Simulation summary

GW (G0W0 from PBE) predicts that geikielite (magnesium titanium trioxide) (space group R-3, rhombohedral) has a calculated band-gap energy of 5.68 eV. In the lab, it shows a band gap of 3.7 eV (298 K).
GGA-PBEsol gives Co2Cu3Al2 (space group R3m, rhombohedral) (+1% biaxial strain in the (0001) plane, other dimensions held) a near-Fermi-level density of states (DOS, window half-width ≈ 0.2 eV) of 0.764 states/eV per atom, a degree of spin polarisation around E_F of -49.77 %, a max. atomic spin moment m_s of 1.634 Bohr magnetons, an energy relative to the unstrained structure of 2.493 meV/atom and an average in-plane normal stress (+ tensile, − compressive) of 3.418 GPa.
GGA-PBE predicts that WMoSiN (space group Pmm2) has a distance from Mo to its farthest first-shell neighbor of 2.190 Å.
GGA-PBEsol gives Ba2ScTaO6 (space group P4/mmm, tetragonal) (+1% uniaxial strain along [100]) (remark: doubtful) a mean clamped-ion dielectric constant of 5.165 and a directionally averaged long-wavelength refractive index of 2.273.
GGA-PBE predicts that silver tantalate (space group R-3c, rhombohedral) has an electron band mass of 0.47 m0.
GGA-PBEsol predicts that alpha-Si3N4 (space group P31c) (-1% biaxial strain in the (0001) plane) has an electron band mass of 0.68 m0. As measured, Si3N4 (amorphous) has an electron mass of 0.5 m_e (film, approximate value).
TPSS gives RhCuAl4 (space group P4/mmm) (remark: doubtful: it includes the strain energy of another functional's geometry) a ΔH_f of -0.30 eV/atom.
LDA predicts that Fe2CoPt (space group Amm2, orthorhombic) (+3% uniaxial strain along [001]) has a total magnetic moment per atom of 1.86 μB per atom.
GGA-PBE predicts that SrPbBi4O8 (space group Amm2, orthorhombic) has a crystal density of 8.656 g/cm^3, a mean NN distance of 2.339 Å, an a-axis lattice constant of 11.78 Å, a unit-cell parameter b of 3.517 Å, a unit-cell edge length c of 11.65 Å and a mean distance d_avg of the 6 nearest atoms from the Bi site of 2.435 Å.
GGA-PBEsol predicts that ZnSiN2 (space group P3m1) (+2.25% biaxial strain in the (0001) plane) has an energy relative to the unstrained structure of 12.54 meV/atom and an average in-plane normal stress (+ tensile, − compressive) of 8.326 GPa.
PW91 predicts that CoCuAl2 (space group P4/mmm) (at 5 GPa) has a total magnetic moment per atom of 0.10 μB per atom.
MACE-MPA-0 (machine-learned potential) gives ordered AlP0.8Sb0.2 (space group I-4, tetragonal) a ΔH_f of -0.51 eV/atom.